Computed values

N on O's site with added H near the interface of amorphous Al2O3 on bixbyite In2O3(001), 2.5 Å into the bixbyite In2O3 from interface 1 by HSE06 (remark: one site in one model; the passivant doesn't stay bonded at the defect; includes a wider rearrangement of the stack; an unsure charge correction; its depth differs with its charge; this method missed its lab check) → +6/+5 transition level above the VBM of bixbyite In2O3 1.30 eV, +5/0 transition level above the VBM of bixbyite In2O3 1.69 eV